Computed values

With MACE-MPA-0 (machine-learned potential), we obtain for a (11-20) slab of aluminum oxide (Al2O3) (space group R-3) (7.2 Å film) a surface formation energy of 1.6 J m-2. As measured, Al2O3 (phase not stated) has a mean surface energy of 0.905 J/m² (face). Calculations on the (100) surface of Zn4Se2TeS (space group I-42m) (5.7 Å film) with PET-OMAD-S (machine-learned potential) yield a surface formation energy of 0.3 J m-2. With DFT (PBE), we obtain for a (10-10) slab of potassium hexafluoroplatinate(IV) (K2PtF6) (space group P-3m1) (20.4 Å film) a surface formation energy of 0.2 J m-2. With DFT (PBE), we obtain for a (100) slab of lithium iron arsenide (LiFeAs) (space group P4/nmm) (3.8 Å film) a surface formation energy of 1.0 J m-2. Calculations on Co1 Ni1 W2 (110) (space group Pmmm) (4.3 Å film) with DFT (PBEsol) yield a surface formation energy of 2.8 J m-2. Calculations on Cd4 Hg1 S5 (11-20) (space group R3m) (4.1 Å film) with MACE-MPA-0 (machine-learned potential) yield a surface formation energy of 0.2 J m-2. With PET-OMAD-S (machine-learned potential), we obtain for Mg1 O2 Zn1 (100) (space group Pmn2_1) (5.0 Å film) a surface formation energy of 1.3 J m-2. Calculations on In1 N5 Sc2 Y2 (010) (space group Immm) (4.7 Å film) with revTPSS (remark: doubtful: it includes the strain energy of another functional's geometry) yield a surface formation energy of 1.0 J m-2. Calculations on Pd1 Ti2 Zn1 (110) (space group P4mm) (9.0 Å film) with DFT (PBEsol) (remark: doubtful: it includes the strain energy of another functional's geometry) yield a surface formation energy of 1.8 J m-2. Calculations on Th2S3-type titanium sesquioxide (100) (15.6 Å film) with LDA+U (remark: doubtful: it includes the strain energy of another functional's geometry) yield a surface formation energy of 2.2 J m-2. Calculations on the (11-20) surface of Al2NP (space group R-3m) (6.3 Å film) with SevenNet-0 (machine-learned potential) yield a surface formation energy of 0.4 J m-2. Calculations on Cd1 Se2 Zn1 (11-20) (space group R3m) (4.1 Å film) with DFT (r2SCAN) yield a surface formation energy of 0.3 J m-2. Calculations on As1 Be1 Li1 (001) (space group P4/nmm) (18.2 Å film) with MACE-MPA-0+D3(BJ) (machine-learned potential) yield a surface formation energy of 0.7 J m-2. Calculations on a (11-20) slab of lanthanum yttrium oxide (LaYO3) (space group P3m1) (7.6 Å film) with DFT (PBE) yield a surface formation energy of 1.0 J m-2. With DFT (r2SCAN), we obtain for In1 La2 Ni2 (100) (space group P4/mbm) (7.5 Å film) a surface formation energy of 1.1 J m-2. With DFT (r2SCAN), we obtain for the (010) surface of InAl2AsSb2 (space group Cm) (6.6 Å film) a surface formation energy of 0.6 J m-2. With PBE+D3(BJ), we obtain for the (111) surface of Au (space group Im-3m) (12.4 Å film) (remark: doubtful: it includes the strain energy of another functional's geometry) a surface formation energy of 1.5 J m-2. Experimentally, Au (fcc, Fm-3m) has a mean surface energy of 1.4 J/m² (solid surface tension). Calculations on the (110) surface of Sc2CN (space group P4/mmm) (4.6 Å film) with PET-MAD-S 1.6 (machine-learned potential) yield a surface formation energy of 1.5 J m-2. With DFT (PBEsol), we obtain for Co1 Fe1 (001) (space group Imma) (11.9 Å film) a surface formation energy of 2.6 J m-2. With DFT (PBE), we obtain for C54 titanium disilicide (001) (6.4 Å film) (remark: doubtful: it includes the strain energy of another functional's geometry) a surface formation energy of 1.9 J m-2. Calculations on La1 Ni1 Si2 (001) (space group Cmcm) (4.1 Å film) with DFT (r2SCAN) yield a surface formation energy of 1.4 J m-2. Calculations on the (110) surface of LiNiAl2 (space group Fm-3m) (4.2 Å film) with PET-OMat-S (machine-learned potential) yield a surface formation energy of 1.1 J m-2. Calculations on the (11-20) surface of SiC (space group P63/mmc) (4.3 Å film) with PET-OMat-S (machine-learned potential) yield a surface formation energy of 2.8 J m-2. Experimentally, SiC (hexagonal, P63mc) has a mean surface energy of 3 J/m². Calculations on Ni1 Pt1 Si2 (010) (space group Pmn2_1) (5.4 Å film) with DFT (PBE) yield a surface formation energy of 1.7 J m-2.